ScNi3B [Pm-3m] by r²SCAN -> heat of formation -0.41 eV per atom